Calculated properties

dissociation of adsorbed MoO2Br2 into adsorbed MoOBr2 and O on O-precovered Mo(110) (6.2 O atoms per nm²), in-plane cell area 1.12 nm² / harmonic transition-state theory on rev-vdW-DF2 (remark: this method missed its lab check on clean surfaces' barriers; the layer rearranges into a higher form than its reference, and a lower one may exist; may be too fast, as any rise to the separated fragments isn't counted) / log10(sr) at 300 °C, with sr the reactive sticking coefficient without blocking by the layer 0.0
decomposition of Mo(CO)6* to Mo(CO)5* + CO* on the Si-terminated (10-11) facet of hexagonal-phase MoSi2 / harmonic transition-state theory on RPBE//rev-vdW-DF2 / log10 of the probability of reaction per surface impingement from the gas at 300 °C -19.1
reaction Ru(C6H6)(chd)* → Ru(cyclo[CCHCHCHCHCH])(chd)* + H* on Ru(0001) precovered with 7.5 H per nm², 1.59 nm² cell, chd: 1,3-cyclohexadiene / harmonic transition-state theory on optB88-vdW//rev-vdW-DF2 (remark: the same calculation in rev-vdW-DF2 missed its lab check on clean surfaces' barriers; any barrier to entering the layer is left out; may be too fast, as any rise to the separated fragments isn't counted) / log10(sr) at 300 °C, with sr the reactive sticking coefficient without blocking by the layer 0.0
RhCl(PF3)2* → Rh(PF3)2* + Cl* on Rh(111) precovered with 10.2 Si/nm², in-plane cell area 1.57 nm² / harmonic transition-state theory on optB88-vdW//rev-vdW-DF2 (remark: the same calculation in rev-vdW-DF2 missed its lab check on clean surfaces' barriers; no saddle, as the path falls straight to the products; may be too fast, as any rise to the separated fragments isn't counted) / log10 of the probability of reaction per surface impingement from the gas at 300 °C 0.0
reaction Co(iPr-dad)2* → Co(CH3CH(CH3)NCHCNCH(CH3)CH3)(iPr-dad)* + H* on Si-terminated CoSi2(111), iPr-dad: 1,4-diisopropyl-1,4-diazabutadiene / harmonic transition-state theory on RPBE//rev-vdW-DF2 / log10 of the probability of reaction per surface impingement from the gas at 300 °C -18.9
decomposition of *Al(C2H5)3 to *Al(C2H5)2 and *C2H5 over Al-terminated θ-CuAl2(001) already covered by 21.9 Cu adatoms per nm², in-plane cell area 1.46 nm² / harmonic transition-state theory on RPBE//rev-vdW-DF2 (remark: the layer has a lower arrangement that the search missed; the surface itself rearranges; counts from the reactant's rearranged layer; the layer is metastable; may be too fast, as any rise to the separated fragments isn't counted) / log10 of the probability of reaction per surface impingement from the gas at 300 °C -6.6
the reaction (CH3)2NNH2* → N(CH3)2* + NH2* on Ir(111) precovered with 11.6 F per nm², 1.03 nm² cell / harmonic transition-state theory on RPBE//rev-vdW-DF2 (remark: any barrier to entering the layer is left out; may be too fast, as any rise to the separated fragments isn't counted) / log10(sr) at 300 °C, with sr the reactive sticking coefficient without blocking by the layer 0.0